Calculated properties

We ran r²SCAN+U+rVV10 shifted to the HSE06 gap on monoclinic BaSr<sub>2</sub>MnCl<sub>8</sub> (space group P2/m, no. 10) and found that its refractive index n (λ → ∞) is 1.68, its high-frequency relative permittivity is 2.83, its n(589 nm) is 1.70, its double refraction at long wavelengths is 0.028, its Δn at 589 nm is 0.029 and its constringence is 44. When monoclinic Rb<sub>2</sub>TbHoO<sub>4</sub> (space group P2/m, no. 10) is calculated with r²SCAN shifted to the HSE06 gap, the refractive index n (λ → ∞) is 1.83, the high-frequency relative permittivity is 3.36, the n(589 nm) is 1.86, the double refraction at long wavelengths is 0.064, the Δn at 589 nm is 0.068 and the constringence is 41.